Simulation summary

IrAl [No. 221], molybdenum on an iridium site at an antiphase domain boundary lying on (110), R = 1/2[1-11], after in-plane sliding away from the ideal structure; PBEsol on r2SCAN geometries (remark: not checked against measurements; the reference site may not be converged; the guest's magnetic state differs between sites); E_seg at the site nearest the fault plane, negative for binding 0.484 eV
Si [No. 227], lead at a substitutional silicon site at the extrinsic stacking fault on the (111) plane, charge state 0; r2SCAN (VASP) (remark: not checked against measurements); E_seg at the site nearest the fault plane, negative for binding -0.007 eV; E_seg at the most stable site near the fault, negative for binding -0.076 eV; change in fault energy per 1% of sites, estimated for a dilute random solid solution -1.2 mJ/m²
Rh [No. 225], Rh-site Ag at the energy barrier top for 1/6[11-2] shear on (111); r2SCAN (remark: not checked against measurements); E_seg at the site nearest the fault plane, negative for binding -0.197 eV; change in fault energy per 1% of sites, estimated for a dilute random solid solution -7.4 mJ/m²
GaAs [No. 216], N substituting for As at an intrinsic stacking fault (ISF) on (111), charge state 0; r2SCAN (VASP) (remark: not checked against measurements); E_seg at the site nearest the fault plane, negative for binding 0.031 eV; E_seg at the most stable site near the fault, negative for binding 0.010 eV; change in the fault energy per 1% of sites (of the As sites, estimated for a dilute random solution) -0.6 mJ/m²
Al3Sc [No. 221], Pd substituting for Sc at the (111) superlattice intrinsic stacking fault (SISF), fault vector 1/3[-1-12]; PBEsol on r2SCAN geometries (remark: not checked against measurements; the reference site may not be converged; a lower structure may be missing); E_seg at the site nearest the fault plane, negative for binding -0.362 eV
Co/Si-terminated CoSi(100) with one Co atom 3.0 Å below the surface replaced by Cl, structural relaxation displaces chlorine from the site; r2SCAN+rVV10 on rescaled rev-vdW-DF2 geometries (remark: the same calculation in rev-vdW-DF2 missed its lab check on pure metals; the slab may have a lower magnetic state; reference state: metastable, as a structure with a displaced host atom lies lower); ΔE_seg (this site minus the equivalent site at 4.3 Å depth) -1.42 eV
W in place of one Sc atom in the top plane of the Sc-terminated ScSi(010) surface, axes c < a < b; RPBE on rescaled rev-vdW-DF2 geometries (remark: the same calculation in rev-vdW-DF2 missed its lab check on pure metals; reference state: run without spin, though it may be magnetic); ΔE_seg (this site minus the equivalent site at 4.8 Å depth) 0.41 eV
GaN [P63mc], O on N's site at the I2 stacking fault on (0001), charge +1; r2SCAN (remark: not checked against measurements); dopant segregation energy at the site closest to the fault plane, taken from the side of the polar fault with the lower dopant energy, negative values meaning segregation is favored 0.084 eV; dopant segregation energy at the most favorable site near the fault, taken from the side of the polar fault with the lower dopant energy, negative values meaning segregation is favored 0.004 eV
Ru [No. 194], Re solute atom at an Ru lattice site, coherent TB on (10-12),; PBEsol on r2SCAN geometries (remark: not checked against measurements); E_seg at the tighter in-plane site of the fault, negative for binding 0.010 eV
TaSi2 [No. 180], silicon vacancy at a stacking fault on the (0001) plane, fault vector 1/6[2-1-10]; RPBE on r2SCAN geometries (remark: not checked against measurements); E_seg at the site nearest the fault plane, negative for binding 0.099 eV
Ag [No. 225], P substituting for Ag at an intrinsic stacking fault (ISF) on (111); PBEsol on rescaled r2SCAN geometries (VASP) (remark: not checked against measurements); E_seg at the site nearest the fault plane, negative for binding -0.071 eV
SiC [P63mc], Al on Si's site at the quadruple Shockley stacking fault (4,4) on (0001), 4H polytype, Zhdanov numbers counted towards the Si face, charge -1; r2SCAN (VASP) (remark: not checked against measurements; uncertain by about 0.01 eV from the potential step across the fault); segregation energy (on the site nearest the fault plane, negative if bound, from the bulk's hexagonal site, from the side of the polar fault on which the guest's energy is lower) 0.131 eV
AlSb [No. 216], Zr substituting for Al at an intrinsic stacking fault (ISF) on (111), charge state +1; PBEsol on rescaled r2SCAN geometries (VASP) (remark: not checked against measurements; uncertain by about 0.005 eV from the potential step across the fault); dopant segregation energy at the site closest to the fault plane, taken from the side of the polar fault with the lower dopant energy, negative values meaning segregation is favored -0.099 eV
NiAl [No. 221], germanium on a nickel site at an antiphase domain boundary lying on (110), R = 1/2[1-11], after in-plane sliding away from the ideal structure; r2SCAN (remark: not checked against measurements); E_seg at the site nearest the fault plane, negative for binding -0.715 eV
RuAl [No. 221], chromium on an aluminum site at an antiphase domain boundary lying on (112), R = 1/2[11-1], after in-plane sliding away from the ideal structure; PBEsol on r2SCAN geometries (remark: not checked against measurements; this method finds another magnetic state); E_seg at the site nearest the fault plane, negative for binding -0.362 eV
Nb [Im-3m], Mn on Nb's site at the coherent twin boundary on (112), after sliding sideways from the ideal structure; PBEsol on r2SCAN geometries (remark: not checked against measurements; the reference site may not be converged; this method finds another magnetic state); E_seg at the site nearest the fault plane, negative for binding -0.006 eV
Pt [Fm-3m], Sc on Pt's site at the intrinsic stacking fault on (111); PBEsol on r2SCAN geometries (remark: not checked against measurements); E_seg at the site nearest the fault plane, negative for binding -0.095 eV; E_seg at the most stable site near the fault, negative for binding -0.114 eV
AlAs [No. 216], Sn substituting for Al at an intrinsic stacking fault (ISF) on (111), charge state +1; PBEsol on r2SCAN geometries (remark: not checked against measurements); dopant segregation energy at the site closest to the fault plane, taken from the side of the polar fault with the lower dopant energy, negative values meaning segregation is favored 0.025 eV; dopant segregation energy at the most favorable site near the fault, taken from the side of the polar fault with the lower dopant energy, negative values meaning segregation is favored 0.017 eV
Ir [No. 225], Ir-site Re at the energy barrier top for 1/6[11-2] shear on (111); r2SCAN (remark: not checked against measurements); E_seg at the site nearest the fault plane, negative for binding 0.100 eV; E_seg at the most stable site near the fault, negative for binding -0.131 eV; change in fault energy per 1% of sites, estimated for a dilute random solid solution -1.2 mJ/m²
ZnTe [No. 216], Be substituting for Zn at an intrinsic stacking fault (ISF) on (111), charge state 0; HSE06 on r2SCAN geometries (remark: not checked against measurements); E_seg at the site nearest the fault plane, negative for binding 0.016 eV; E_seg at the most stable site near the fault, negative for binding 0.000 eV
InP [No. 216], interstitial Na at the (110) antiphase boundary, laterally displaced from the ideal structure, net charge +1 e (e > 0); PBEsol on r2SCAN geometries (remark: not checked against measurements; the reference site may not be converged); E_seg at the most favorable fault site, negative for attraction to the fault 0.128 eV; E_seg at the most stable site near the fault, negative for binding 0.073 eV
AlP [F-43m], P vacancy at the intrinsic stacking fault on (111), charge +1; r2SCAN (VASP) (remark: not checked against measurements; uncertain by about 0.005 eV from the potential step across the fault); dopant segregation energy at the site closest to the fault plane, taken from the side of the polar fault with the lower dopant energy, negative values meaning segregation is favored 0.024 eV; dopant segregation energy at the most favorable site near the fault, taken from the side of the polar fault with the lower dopant energy, negative values meaning segregation is favored 0.014 eV
InN [No. 186], substitutional Mg solute on the In site at the (0001) growth fault (I1), charge state -1; HSE06 on r2SCAN geometries (remark: not checked against measurements); dopant segregation energy at the site closest to the fault plane, taken from the side of the polar fault with the lower dopant energy, negative values meaning segregation is favored 0.095 eV; dopant segregation energy at the most favorable site near the fault, taken from the side of the polar fault with the lower dopant energy, negative values meaning segregation is favored -0.004 eV
InAs [F-43m], Zn on In's site at the antiphase boundary on (110), after sliding sideways from the ideal structure, charge -1; PBEsol on r2SCAN geometries (remark: not checked against measurements); E_seg at the site nearest the fault plane, negative for binding 0.082 eV; E_seg at the most stable site near the fault, negative for binding -0.018 eV